First-principles data

- LiBaAs in P-6m2: r2SCAN+rVV10 and r2SCAN (remark: signs depend on the cell's orientation) piezoelectric strain coefficient (d22) -5.2 pC/N
- LuYO2(O2) in Cm: r²SCAN (remark: signs depend on the cell's orientation) piezoelectric strain coefficient (d11) -2.2 pC/N, piezoelectric strain coefficient (d12) 1.9 pC/N, piezoelectric strain coefficient (d13) 0.1 pC/N, piezoelectric strain coefficient (d15) -2.1 pC/N, piezoelectric strain coefficient (d24) 0.4 pC/N, piezoelectric strain coefficient (d26) 0.8 pC/N